Calculated properties

With DFT (r2SCAN), we obtain for Au6 Cr1 Pd2(010) (#12) (film 7.9 angstroms in thickness) (remark: not the ground state) a net magnetization of 0.50 μ_B/atom.

Calculations on As1 Ge1 P1 Zn1(010) (#9) (film 15.7 angstroms in thickness) with hybrid DFT (HSE06) yield a specific surface energy of 0.74 J m-2.

Calculations on Al1 As5 Ga5 Sb1 (#8) with evGW@r2SCAN yield a calculated widest DOS gap near the Fermi level E$_{F}$ of 1.402 eV and a calculated highest occupied to lowest unoccupied eigenvalue gap of 1.402 eV.

With optB86b-vdW, we obtain for a W$_{\mathrm{Cu}}$ center in B1 C4 Cu1 N4 (#215) (1-in-4 replacement) (remark: doubtful: it includes the strain energy of another functional's geometry) a substitutional energy of 3.33 eV.

With DFT (PBEsol), we obtain for Cr1 Rh5(010) (#65) (film 11.2 angstroms in thickness) a mean density of states in a window of roughly ±0.2 eV centred on E$_{F}$ of 1.190 states/eV per atom, a spin polarisation in the vicinity of the Fermi level of 17.12 % and a maximum site-projected spin moment of 1.087 μB.

With WC, we obtain for the (100) surface of Ag2InGaTe4 (I-42m) (9.4 Å film) (remark: doubtful: it includes the strain energy of another functional's geometry) a specific surface energy of 0.52 J m-2.

Calculations on a film with its surfaces parallel to the (110) planes of O7 Sr2 V2 (around 12 Å in thickness, indices relative to the ordered structure's axes, outermost O exchanged for Se) with DFT (PBEsol) yield an average nearest-neighbour interatomic distance of 1.867 Å, a height difference Δz between the highest and lowest atoms of 11.94 Å and a separation between a replacement atom and the closest atom in the rest of the thin film of 2.305 Å.

Calculations on the (101) surface of Mg4Sc5Ni (P4/mmm) (12.6 Å film) with DFT (r2SCAN) yield a specific surface energy of 1.24 J m-2.

With DFT-LDA, we obtain for S1 Sb1 Sc2(11$\bar{2}$0) (#166) (film 9.5 angstroms in thickness) (remark: doubtful: it includes the strain energy of another functional's geometry) a specific surface energy of 1.15 J m-2.

With hybrid DFT (HSE06), we obtain for Ag1 S4 Sc5 Se4 (#44) a calculated E$_{g}$ of 2.24 eV.

Calculations on the (110) surface of low-cristobalite AlPO4 (C2221) (10.2 Å film) with DFT-LDA yield an E$_{vac}$ − E$_{CBM}$ of 3.18 eV.

Calculations on Al1 C2 Sb1 Zr4 (#187) with DFT (r2SCAN) yield an a-axis length of 3.376 Å, a unit-cell parameter c of 14.33 Å, a ρ of 6.311 g cm⁻³, an average nearest-neighbour interatomic distance of 2.496 Å and a shortest nearest-neighbor distance of 2.312 Å.

Calculations on As1 Sc2(001) (#129) (film 22.3 angstroms in thickness) with DFT (r2SCAN) yield a specific surface energy of 1.13 J m-2.

With DFT (r2SCAN), we obtain for a neutral O interstitial in Hf10In3Sb3 (P-62m) (32-atom cell, from the pure elements) (remark: doubtful) a ΔE$_{f}$ of -5.15 eV.

Calculations on a neutral Al$_{\mathrm{Zr}}$ center (14-fold site) in Al1 C1 Zr3 (#63) (supercell size: 30 atoms, reference: pure elements) with r2SCAN+SOC (remark: doubtful: it includes the strain energy of another functional's geometry) yield a ΔE$_{f}$ of 1.58 eV.

Calculations on a W$_{\mathrm{Nb}}$ center (7-fold site) in Nb5 Te4 (#87) (1-in-15 replacement) with optB88-vdW yield a mean density of states in a window of roughly ±0.4 eV centred on E$_{F}$ of 0.647 states/eV per atom.

Calculations on Cu1 Ir1 O5 Sr1 (#15) with hybrid DFT (HSE06) (remark: doubtful: it includes the strain energy of another functional's geometry) yield a formation enthalpy of -1.13 eV atom⁻¹.

Calculations on Ag1 In1 Ti1(100) (#12) (film 14.3 angstroms in thickness) with DFT (r2SCAN) yield a mean density of states in a window of roughly ±0.2 eV centred on E$_{F}$ of 0.588 states/eV per atom, a spin polarisation in the vicinity of the Fermi level of 10.83 % and a maximum site-projected spin moment of 1.256 μB.

With EV93, we obtain for an As$_{\mathrm{Al}}$ center in Heusler TiCu$_{2}$Al (1-in-8 replacement) a mean density of states in a window of roughly ±0.4 eV centred on E$_{F}$ of 0.507 states/eV per atom.

With r2SCAN+SOC, we obtain for ordered W$_{0.5}$Mo$_{0.5}$Ru$_{3}$(10$\bar{1}$1) (#164) (film 8.3 angstroms in thickness) a mean density of states in a window of roughly ±0.2 eV centred on E$_{F}$ of 1.028 states/eV per atom.

With DFT (PBEsol), we obtain for a Pd$_{\mathrm{Ag}}$ center in Ag1 Ga5 In1 (#123) (1-in-8 replacement) a mean density of states in a window of roughly ±0.4 eV centred on E$_{F}$ of 0.366 states/eV per atom.

Calculations on a neutral S vacancy (next to 5 Cd and 1 Zn) in Cd7ZnS8 (Imm2) (32-atom cell, from the pure elements) with r2SCAN+D4 (remark: doubtful: it includes the strain energy of another functional's geometry) yield a ΔE$_{f}$ of 2.54 eV.

Calculations on a neutral Pd vacancy (site 1 of 5) in NbPd14Au (P4/mmm) (32-atom cell, from the pure elements) with mBEEF (remark: doubtful: it includes the strain energy of another functional's geometry) yield a ΔE$_{f}$ of 1.50 eV.

Calculations on Cd3 Mg2 Se2 Te3 (#44) with DFT-LDA yield a calculated direct band gap of 0.944 eV.

Calculations on a Ge$_{\mathrm{In}}$ center in Au1 Ba1 In1 Zn1 (#160) (1-in-8 replacement) with DFT (r2SCAN) yield a mean density of states in a window of roughly ±0.4 eV centred on E$_{F}$ of 0.600 states/eV per atom.

With optB88-vdW, we obtain for a Br$_{\mathrm{Se}}$ center in a sheet of Pd2 S1 Se1 Te2 (1-in-4 replacement) (remark: doubtful) a work function φ of 6.08 eV.

Calculations on a Cu$_{\mathrm{Zn}}$ center in Ba1 Ca1 Zn1 (#129) (1-in-8 replacement) with r2SCAN+D4 yield a mean density of states in a window of roughly ±0.4 eV centred on E$_{F}$ of 0.896 states/eV per atom.

With DFT (r2SCAN), we obtain for TlSe-type In$_{0.5}$Ga$_{0.5}$Te (#140) a cell volume per atom of 30.9 Å^3/atom.

Calculations on As1 Cr1 Ti1 (#189) with DFT-LDA yield a mean density of states in a window of roughly ±0.4 eV centred on E$_{F}$ of 0.745 states/eV per atom.

With hybrid DFT (HSE06), we obtain for the (10-10) surface of MoCo5 (P-62m) (11.3 Å film) a net magnetization of 1.53 μ_B/atom.

Calculations on NbAsO5 (P4/n) with DFT (PBEsol) yield a cell volume per atom of 12.6 Å^3/atom.

Calculations on Ba4 In2 O1 (#141) with DFT (r2SCAN) yield an a-axis length of 5.513 Å and a unit-cell parameter c of 30.81 Å.